CaBi2(001) slab (space group Cmcm), 4.5 Å film | LDA (remark: doubtful: it includes the strain energy of another functional's geometry) | surface energy per unit area: 0.62 J m-2
Ni3Zn2Sn2 (space group C2/m), (001) surface, 4.7 Å film | PBEsol | surface energy per unit area: 1.18 J m-2
SrGa2Al2(010) slab (space group Imm2), 4.5 Å film | PBEsol | surface energy per unit area: 0.90 J m-2
BiSeCl (space group Pnma), (010) surface, 8.3 Å film | PBEsol+D3(BJ) (remark: doubtful: it includes the strain energy of another functional's geometry) | surface energy per unit area: 0.56 J m-2
SiAl2(10-10) slab (space group P-3m1), 22.2 Å film | PW91 | surface energy per unit area: 0.77 J m-2
zincblende GaAs(110) slab (space group F-43m), 12.2 Å film | PET-OMAD-S (machine-learned potential) | surface energy per unit area: 0.64 J m-2 [measured: surface energy = 0.76 J/m² ((110) face, fracture surface energy)]
Zr3C2(0001) slab (space group R-3c), 8.0 Å film | LDA (remark: doubtful: it includes the strain energy of another functional's geometry) | surface energy per unit area: 1.18 J m-2
beta-SbO2 (space group C2/c), (110) surface, 7.9 Å film | r2SCAN | surface energy per unit area: 1.29 J m-2
BaPtSi3(100) slab (space group I4mm), 8.8 Å film | LDA (remark: doubtful: it includes the strain energy of another functional's geometry) | surface energy per unit area: 1.15 J m-2
ScBN2(001) slab (space group C2/m), 4.9 Å film | PBE | surface energy per unit area: 0.37 J m-2
FeB-type LaSi(010) slab, 5.9 Å film | PBE+D3(BJ) (remark: doubtful: it includes the strain energy of another functional's geometry) | surface energy per unit area: 1.23 J m-2
PtPd2Ni3Si3(010) slab (space group Amm2), 21.3 Å film | PBE | surface energy per unit area: 1.64 J m-2
HfZrTiN3(010) slab (space group Imm2), 4.4 Å film | PBEsol | surface energy per unit area: 1.62 J m-2
ordered Hf0.5Ti0.5C(11-20) slab (space group R-3m), 6.4 Å film | MACE-MPA-0 (machine-learned potential) | surface energy per unit area: 3.15 J m-2
TaWMo(100) slab (space group Fmm2), 6.4 Å film | EAM (force field) | surface energy per unit area: 2.62 J m-2
InGaZnO4(11-20) slab (space group R3m), 8.3 Å film | PET-OMAD-S (machine-learned potential) | surface energy per unit area: 1.13 J m-2
Fe3CoNi3 (space group Imm2), (100) surface, 6.2 Å film | PBEsol | surface energy per unit area: 2.73 J m-2
CoNiSi4(001) slab (space group C2/m), 19.2 Å film | SevenNet-0 (machine-learned potential) | surface energy per unit area: 1.20 J m-2
monoclinic Li2CO3(001) slab, 11.5 Å film | PET-OMAD-S (machine-learned potential) | surface energy per unit area: 0.20 J m-2
MgZr2TiBi2 (space group Immm), (100) surface, 6.3 Å film | PBE | surface energy per unit area: 0.94 J m-2
TiNbO4(010) slab (space group Cmmm), 13.5 Å film | SevenNet-l3i5 (machine-learned potential) | surface energy per unit area: 0.51 J m-2
GaBAs2(11-20) slab (space group R3m), 5.5 Å film | LDA (remark: doubtful: it includes the strain energy of another functional's geometry) | surface energy per unit area: 0.85 J m-2
Zn3SSeTe(11-20) slab (space group P3m1), 8.1 Å film | PBE+D3(BJ) (remark: doubtful: it includes the strain energy of another functional's geometry) | surface energy per unit area: 0.44 J m-2
CsCl-type RbI(110) slab, 18.5 Å film | SevenNet-0+D3(BJ) (machine-learned potential) | surface energy per unit area: 0.19 J m-2
Ca2CuO3(001) slab (space group Immm), 12.0 Å film | LDA | surface energy per unit area: 1.12 J m-2
VCo2Al (space group Fm-3m), (110) surface, 6.0 Å film | r2SCAN (remark: doubtful: it includes the strain energy of another functional's geometry) | surface energy per unit area: 2.69 J m-2
Li2O(111) slab (space group Fm-3m), 10.7 Å film | PBEsol (remark: doubtful: it includes the strain energy of another functional's geometry) | surface energy per unit area: 0.63 J m-2
C14 Laves phase Mg2Cu3Si(10-10) slab, 12.9 Å film | PET-MAD-S 1.6 (machine-learned potential) | surface energy per unit area: 1.39 J m-2
B2 NiAl(110) slab, 10.2 Å film | PET-OMat-S (machine-learned potential) | surface energy per unit area: 1.57 J m-2
AuAg2(10-11) slab (space group P-3m1), 4.8 Å film | EAM (force field) | surface energy per unit area: 0.91 J m-2
Cu2Sb-type MnAlGe(100) slab (space group P4/nmm), 5.8 Å film | PBEsol | surface energy per unit area: 1.69 J m-2
Co2AlPb2(10-10) slab (space group P-3m1), 6.9 Å film | LDA | surface energy per unit area: 1.69 J m-2